r2SCAN+D3(BJ) gives an isolated sheet of TaPdTe2 (P21/c) (2 layers) a nearest-neighbor distance averaged over all atoms of 2.689 Å, a thickness d from the bottommost to the topmost atom of 12.16 Å and an average layer-to-layer distance of 7.353 Å.
r²SCAN gives a (100)-oriented LaPt2ZnSi surface (P4/nmm) (8.4 Å film) a nearest-neighbor distance averaged over all atoms of 2.570 Å, an extent of the slab's atomic coordinates along the surface normal of 6.523 Å and a shortest interatomic distance d_min of 2.377 Å.
r²SCAN predicts that a (10-10)-oriented ordered YPt2In0.5Al0.5 surface (P-3m1) (11.5 Å film) has a nearest-neighbor distance averaged over all atoms of 2.678 Å, an extent of the slab's atomic coordinates along the surface normal of 10.09 Å and a shortest interatomic distance d_min of 2.556 Å.
HSE06 gives a (11-20)-oriented BeZn2SeTe2 surface (P3m1) (6.1 Å film) a nearest-neighbor distance averaged over all atoms of 2.394 Å, an extent of the slab's atomic coordinates along the surface normal of 4.751 Å and a shortest interatomic distance d_min of 2.134 Å.